First-principles data

HISS gives the (101) surface plane of titanium niobium germanide Ti$_{4}$NbGe$_{3}$ (I4/mcm, #140) (11.3 Å thick film) a DOS near E$_{F}$ (about ±0.2 eV) of 0.459 states/eV per atom.
DD-PBE0 gives Ti substituting for V in MgVO3 (Cmcm) (1 in 6) a calculated energy gap between occupied and unoccupied states of 5.059 eV, a total spin moment m$_{s}$ of the cell of 5 μB and a highest spin moment of any atom of 0.795 μB.
DFT-r2SCAN gives V substituting for Al (11-fold site) in Pt2Al3 (P-3m1) (1 in 27) a unit-cell parameter a of 4.211 Å, a cell parameter along the c axis of 5.204 Å and a change in cell volume per atom of 0.269 %.
mBEEF gives the copper germanide CuGe (P6$_{3}$/mmc, #194) a calculated electronic band gap of 0.00 eV.